DFT results

HSE06 on r²SCAN geometries gives an O atom (bonded to 2 Ga and 1 Zn; 2.78 Å from the defect) at an O vacancy (charge 0; the missing O was bonded to 3 Ga; nearest metals Ga at 1.4 Å, Ga at 1.6 Å, Ga at 3.3 Å, Zn at 3.3 Å and Zn at 3.3 Å) in amorphous 1:3:2 indium-gallium-zinc oxide (remark: such values missed their lab check; a learned potential made the glass; the sign means little, as η is near 1) a quadrupole coupling C_Q of ¹⁷O of 4.90 MHz.
LAK on r²SCAN geometries gives an O atom (bonded to 2 In, 1 Ga and 1 Zn; 2.81 Å from the defect) at interstitial H (charge -1; as a hydroxyl; nearest metals Zn at 2.3 Å, Zn at 2.4 Å, Ga at 2.7 Å, Zn at 2.7 Å and Ga at 2.7 Å) in amorphous 2:2:1 indium-gallium-zinc oxide (remark: such values missed their lab check; a learned potential made the glass; the structure isn't a minimum in HSE06; metals trap two of the electrons, and in HSE06 such forms are almost never as stable as charge +1) a quadrupole coupling C_Q of ¹⁷O of -1.49 MHz.